| Formula | Symmetry | System | Theory | Result |
|---|---|---|---|---|
| NbSnAlO6 | P321 | no spin | r²SCAN+U+rVV10 | theoretical density 5.82 g/cm³ |
| Ca4C3 | I-4m2 | - | DFT-r2SCAN | theoretical density 1.85 g/cm³; formation energy with respect to competing phases 269 meV atom⁻¹; E_coh per atom 4.38 eV/atom |